{"compound": "α-Al2O3", "space_group": "R-3c", "system": "complex of an O vacancy and N at the O position, q = +3", "method": "DFT-r2SCAN", "Al Bader charge (mean of 2 atoms, 1.9 Å from defect centre) [e]": 2.46, "q_Bader(O) for one atom 2.0 Å from the defect center [e]": -1.13, "O Bader charge (mean of 2 atoms, 2.5 Å from defect centre) [e]": -1.68, "Al Bader charge (mean of 2 atoms, 2.7 Å from defect centre) [e]": 2.48, "q_Bader(O) for one atom 2.7 Å from the defect center [e]": -1.66, "O Bader charge (mean of 2 atoms, 3.0 Å from defect centre) [e]": -1.68}